Calculated properties

Crystal & System & Theory & Remark & Result \\
\hline
α-cristobalite SiO2(101) with 4.9 Si-H per nm² & etch step (*O)3SiH + H2O(g) → (*O)3Si(OH) + H2(g) (H2O replacing H), 1.63 nm² surface cell & HSE06-D3(BJ)//r2SCAN+rVV10 & - & calculated gap of the thin slab with its surface states (before the step) 8.43 eV; highest occupied level of the slab (before the step, relative to vacuum) -8.94 eV; lowest unoccupied level of the slab (before the step, relative to vacuum) -0.51 eV; calculated gap of the thin slab with its surface states (at the transition state) 7.35 eV; calculated gap of the thin slab with its surface states (after the step, with any gaseous product gone) 8.19 eV; highest occupied level of the slab (after the step, with any gaseous product gone, relative to vacuum) -8.90 eV \\
hydrogen-terminated silicon (111) with one Si-H bond per top-layer atom & etch step (*Si)GeH2Cl + HF(g) → *SiH + GeH2ClF(g) (HF breaking the last Ge-Si back bond), 1.15 nm² surface cell & HSE06-D3(BJ)//r2SCAN+rVV10 & its k-points omit Γ, so the gap may be too wide & calculated gap of the thin slab with its surface states (before the step) 1.85 eV; highest occupied level of the slab (before the step, relative to vacuum) -5.58 eV; lowest unoccupied level of the slab (before the step, relative to vacuum) -3.72 eV; calculated gap of the thin slab with its surface states (at the transition state) 1.85 eV; calculated gap of the thin slab with its surface states (after the step, with any gaseous product gone) 1.85 eV; highest occupied level of the slab (after the step, with any gaseous product gone, relative to vacuum) -5.27 eV \\
β-Si$_{3}$N$_{4}$(0001) (NH$_{2}$: 6.0/nm², NH: 6.0/nm²) & reaction N-SiH2(NEt2)* + H → N-SiH(NEt2)* + H2 (hydrogen abstraction by a radical; following N-H* + SiH2(NEt2)2 → N-SiH2(NEt2)* + HNEt2; the grafted Si is bonded to one NH of the surface), 1.50 nm² supercell & HSE06-D3(BJ)//r2SCAN+rVV10 & - & calculated gap of the thin slab with its surface states (before the step) 4.20 eV; highest occupied level of the slab (before the step, relative to vacuum) -4.97 eV; lowest unoccupied level of the slab (before the step, relative to vacuum) -0.77 eV; calculated gap of the thin slab with its surface states (after the step, with any gaseous product gone) 2.65 eV; highest occupied level of the slab (after the step, with any gaseous product gone, relative to vacuum) -4.19 eV; lowest unoccupied level of the slab (after the step, with any gaseous product gone, relative to vacuum) -1.54 eV \\